Simulation summary

SnGe4SiN8 (No. 82), neutral silicon antisite on the germanium site, 28-atom cell, from the pure elements | DFT (LDA) (remark: doubtful: it includes the strain energy of another functional's geometry) | defect formation energy: -2.35 eV
Nb3Se2, neutral Se vacancy in a sheet, 45-atom cell, Nb-rich | DFT-PBEsol | defect formation energy: 1.11 eV
HfZr2TaSe8 (No. 10), neutral hafnium antisite on the zirconium site (site 2 of 2), 24-atom cell, from the pure elements | r²SCAN+rVV10 (remark: doubtful: it includes the strain energy of another functional's geometry) | defect formation energy: 0.06 eV
Mg6In2Ga (P-62m), neutral Mg vacancy (13-fold site), 27-atom cell, from the pure elements | DFT-r2SCAN (remark: doubtful) | defect formation energy: 0.76 eV
Sr4Zn (No. 221), neutral vacancy on the strontium sublattice (12-fold site), 35-atom cell, Sr-rich | MACE-MPA-0 (machine-learned potential) | defect formation energy: 0.72 eV
Cs2NaNbOF5 (No. 107), neutral vacancy on the cesium sublattice, 30-atom cell, from the pure elements | DFT-r2SCAN | defect formation energy: 1.38 eV
Ta2MoSi2C5 (No. 156), neutral tantalum antisite on the molybdenum site, 40-atom cell, from the pure elements | DFT-HSE06 (remark: doubtful: it includes the strain energy of another functional's geometry) | defect formation energy: -1.34 eV
NaSr2Ta3O9 (P-3m1), neutral Na-on-Ta antisite (site 1 of 2), 45-atom cell, from the pure elements | MS0 (remark: doubtful: it includes the strain energy of another functional's geometry) | defect formation energy: -0.54 eV
TiNbMo2Al12 (No. 139), neutral nitrogen interstitial defect, 32-atom cell, from the pure elements | mBEEF (remark: doubtful: it includes the strain energy of another functional's geometry) | defect formation energy: -0.08 eV
La2Nb2O5S2 (I4/mmm), neutral S vacancy, 33-atom cell, from the pure elements | DFT-HSE06 (remark: doubtful: it includes the strain energy of another functional's geometry) | defect formation energy: 3.85 eV
NbMo2ReS8 (Imm2), neutral Nb interstitial, 24-atom cell, from the pure elements | vdW-DF-cx (remark: doubtful: it includes the strain energy of another functional's geometry) | defect formation energy: 0.41 eV
Sc3In3Al2N8 (No. 156), neutral aluminum self-interstitial, 32-atom cell, from the pure elements | DFT (LDA) (remark: doubtful: it includes the strain energy of another functional's geometry) | defect formation energy: 3.52 eV
Hf3Zr2N5 (Cm), neutral Hf vacancy (site 2 of 3), 30-atom cell, from the pure elements | DFT-HSE06 (remark: doubtful: it includes the strain energy of another functional's geometry) | defect formation energy: 2.87 eV
PbSi2C3 (No. 156), neutral vacancy on the carbon sublattice (site 4 of 6), 36-atom cell, from the pure elements | DFT-r2SCAN | defect formation energy: 4.20 eV
Ba2LaZrO6 (C2/m), neutral O vacancy (3-fold site), 30-atom cell, from the pure elements | DFT-HSE06 (remark: doubtful: it includes the strain energy of another functional's geometry) | defect formation energy: -1.95 eV
Zn4Se3Te (Amm2), neutral Zn-on-Te antisite, 32-atom cell, from the pure elements | SevenNet-l3i5 (machine-learned potential) | defect formation energy: 2.40 eV
Sc4PdGa3 (No. 25), neutral carbon interstitial defect, 32-atom cell, from the pure elements | PET-MAD-S 1.6 (machine-learned potential) | defect formation energy: -0.14 eV
Sn4PtS10 (No. 164), neutral platinum antisite on the tin site (site 2 of 2), 45-atom cell, from the pure elements | HSE06+D3(BJ) (remark: doubtful: it includes the strain energy of another functional's geometry) | defect formation energy: 0.17 eV
YTaAl (No. 129), neutral tantalum antisite on the aluminum site, 24-atom cell, from the pure elements | MACE-MPA-0 (machine-learned potential) | defect formation energy: 2.12 eV
Hf2GaBi3 (P-4m2), neutral Bi vacancy (5-fold site), 24-atom cell, from the pure elements | optPBE-vdW (remark: doubtful: it includes the strain energy of another functional's geometry) | defect formation energy: 2.39 eV
body-centered cubic Na, neutral carbon interstitial defect, 32-atom cell, from the pure elements | r²SCAN+rVV10 | defect formation energy: 3.71 eV
orthorhombic MnNiGe, neutral germanium antisite on the manganese site, 24-atom cell, from the pure elements | MACE-MPA-0 (machine-learned potential) | defect formation energy: 1.60 eV
Pt5AlSn (No. 123), neutral aluminum antisite on the tin site, 28-atom cell, from the pure elements | DFT (LDA) (remark: doubtful: it includes the strain energy of another functional's geometry) | defect formation energy: -0.86 eV
Pt4PdCu4 (I4/mmm), neutral Cu vacancy, 27-atom cell, from the pure elements | MACE-MPA-0 (machine-learned potential) | defect formation energy: 1.31 eV
HfRuPdGa (No. 119), neutral hydrogen interstitial defect, 32-atom cell, from the pure elements | DFT-r2SCAN | defect formation energy: 0.40 eV
ScCoCuIn (No. 216), neutral copper antisite on the scandium site, 32-atom cell, from the pure elements | DFT-PBEsol (remark: doubtful) | defect formation energy: 1.64 eV
Pt2Cu3Al2 (No. 160), neutral vacancy on the aluminum sublattice (next to 6 Al, 3 Cu and 3 Pt), 28-atom cell, from the pure elements | DFT-r2SCAN | defect formation energy: 1.41 eV
Y2GaSi2 (P4/mbm), neutral H interstitial, 30-atom cell, from the pure elements | mBEEF (remark: doubtful: it includes the strain energy of another functional's geometry) | defect formation energy: 0.36 eV
Cd3Zn2Se4Te (No. 160), neutral vacancy on the zinc sublattice (next to 3 Se and 1 Te), 40-atom cell, from the pure elements | DFT (LDA) (remark: doubtful: it includes the strain energy of another functional's geometry) | defect formation energy: 2.39 eV
Mg4In3Ga2 (C2/m), neutral Mg-on-In antisite (next to 4 In and 8 Mg), 36-atom cell, from the pure elements | MACE-MPA-0 (machine-learned potential) | defect formation energy: 0.10 eV
Y3Pd12In (No. 123), neutral vacancy on the yttrium sublattice (site 1 of 2), 32-atom cell, from the pure elements | DFT-PBEsol | defect formation energy: 5.54 eV
Ba2SiSe5 (No. 8), neutral vacancy on the selenium sublattice (site 3 of 4), 32-atom cell, from the pure elements | PET-MAD-S 1.6 (machine-learned potential) | defect formation energy: 0.22 eV